Computed values

| crystal | space group | method | result |
|---|---|---|---|
| Ba2Lu(BO3)2Cl | P21/m | r²SCAN+rVV10 | theoretical density 5.41 g/cc; energy relative to competing phases -6 meV atom⁻¹; atomization energy per atom 6.57 eV per atom |
| SnPbBe₂P₄ | I4̄ | r2SCAN | theoretical density 4.76 g/cc; energy relative to competing phases 104 meV atom⁻¹; atomization energy per atom 3.60 eV per atom |
| SnSi₂₉N₄₀ | Pm | r2SCAN | theoretical density 3.35 g/cc; energy relative to competing phases 20 meV atom⁻¹; atomization energy per atom 5.94 eV per atom |
| ZrCd7Sb16 | C2 | r²SCAN+rVV10 | theoretical density 6.35 g/cc; energy relative to competing phases 121 meV atom⁻¹; atomization energy per atom 2.49 eV per atom; total density of states (TDOS) at EF 0.14 per eV per atom |